Simulation summary

Q: What does DFT-PBEsol give for Mn4Se3Te (Cm) (on the lattice of Zn4Se3Te)?
A: The mean distance to the closest neighbouring atom is 2.466 angstrom and the mean bond length between the Mn site and its 4 nearest neighbours is 2.495 angstrom.

Task: estimate the DFT-PBEsol result for AlInGa2S6 (R3) (+2.4% biaxial strain in the (0001) plane, other dimensions held).
Answer: mean distance to the closest neighbouring atom 2.456 angstrom, shortest In–neighbor distance in the first coordination shell 2.572 angstrom and largest In–ligand distance in the first coordination shell 2.716 angstrom

Q: What does rev-vdW-DF2 give for monoclinic MnFeP₂S₆ (C2) (+2.25% strain along [010], no Poisson relaxation)?
A: The mean distance to the closest neighbouring atom is 2.147 angstrom, the shortest S–neighbor distance in the first coordination shell is 2.054 angstrom and the largest S–ligand distance in the first coordination shell is 2.060 angstrom.

Q: What does DFT-PBE give for MnLaYO4 (I4mm) (on the lattice of MgLaYO4)?
A: The mean distance to the closest neighbouring atom is 2.061 angstrom and the mean bond length between the Mn site and its 6 nearest neighbours is 2.033 angstrom.